At the rev-vdW-DF2 level, HI adsorbed on C6H6-precovered Mo(110) with 1.7 C6H6 per nm² (1.75 nm² cell) shows a nearest-neighbour I_ads–Mo_surf distance of 2.80 angstrom and an I–H bond length in the adsorbate of 1.81 angstrom.